Computed values

DFT (PBEsol) run on CoNi3Cu4 (P4mm), Cd substituting for Cu (site 2 of 3), 1 in 16 finished: density of electronic states g(E) within roughly 0.4 eV on either side of the Fermi level = 0.874 states/eV per atom, spin polarization near EF = -54.61 %, net magnetic moment of the simulation cell (spin only) = 12.51 μB, largest atomic spin magnetic moment = 1.669 μB
DFT (PBEsol) run on PdIn (C2/m) finished: density of electronic states g(E) within roughly 0.2 eV on either side of the Fermi level = 0.362 states/eV per atom